DFT results

BeGeAs2 in P3m1, No. 156; SCAN; electronic density of states near the Fermi level (within about 0.2 eV): 0.040 states/eV per atom
InYN2 in R-3m, No. 166; mBJ; electron effective mass: 0.24 m_0